{"formula": "monoclinic Cu3HoPb2Sr2O8", "sg": "P2_1/c", "xc": "DFT-r2SCAN", "Néel temperature excluding 4f moments [K]": 235, "mean-field transition temperature TMF without 4f moments [K]": 397, "paramagnetic Curie temperature θp with 4f moments omitted [K]": -329, "width of the magnon spectrum [meV]": 454, "maximum spin-wave velocity [km/s]": 140, "lowest spin-wave speed c_min [km/s]": 3.6}
{"formula": "hexagonal Bi3PdZr5", "sg": "P6_3/mcm", "xc": "DFT-r2SCAN", "ρλ along the worst axis [×10⁻¹⁶ Ω m²]": 46.6}